Formula  Symmetry  Case  Method  Remark  Result  observed
(110) zinc-blende SiGe surface  -  11.8 Å thick hydrogen-passivated film  HSE06@PBE  -  electron affinity 3.22 eV  -
Cd$_4$Te$_3$Se  P6$_3$mc  -  DFT-PBE  -  volume 34.6 Å³/atom  -
Li$_4$Cl$_3$Br  C2/m  neutral bromine interstitial ($\mathrm{Br_{i}}$), biaxial ε$_∥$ = +3% in (001) ({311} in cubic indices), 32 atoms/cell  DFT-PBEsol  -  net spin moment of the cell 1 μB; largest spin moment on one atom 0.323 μB  -
GaScAlBN$_4$  Aem2  -  MACE-MPA-0 (machine-learned potential)  -  elastic Debye temperature 682.5 K  -
(100) lanthanum copper oxyselenide surface  P4/nmm  thickness t = 4.0 Å  RPBE  doubtful: it includes the strain energy of another functional's geometry  surface energy 0.59 J/m2  -
zinc metastannate  C2/m  -  DFT-PBE  -  calculated band gap 0.63 eV  ZnSnO3 (phase not stated): band gap = 3.5 eV (1e+20 carriers per cm³)
(110) α-iron surface  -  thickness t = 3.9 Å  DFT-PBE  -  net magnetic moment 2.56 μB/atom  -
(100) Si$_5$C$_2$Ge$_3$ surface  I$\bar{4}$m2  thickness t = 3.6 Å  DFT-PBE  -  surface energy 0.68 J/m2  -
Mg2Zn4S3Te3  Cm  (010) surface, 6.2 Å film  DFT-PBEsol  -  ionization energy 5.82 eV  -
WMoS$_2$Te$_2$  Cm  2D sheet, 1-layer slab  rev-vdW-DF2  -  electron affinity 3.94 eV  -
(100) Pt$_2$GeSi surface  Pmma  thickness t = 9.8 Å  PET-OMat-S (machine-learned potential)  -  surface energy 0.50 J/m2  -
YAl$_2$InN$_4$  Pmmm  -  DFT-r2SCAN  doubtful  hole mass (harmonic mean over directions) 0.580 m_e  -